Calculated properties

regular Si-O bond in the interfacial region of orthorhombic Hf0.5Zr0.5O2(100) on amorphous SiO2, 0.1 Å into the amorphous SiO2 from interface 2, total charge 0, reaction: among the atoms of Si-O + H2, a step that breaks Si-O and H-H and forms Zr-O, Si-H and O-H; HISS (remark: one path at one site in one model; a more direct path may be much lower; not checked against measurements); apparent reaction barrier measured from the isolated neutral site and gaseous H2: 2.71 eV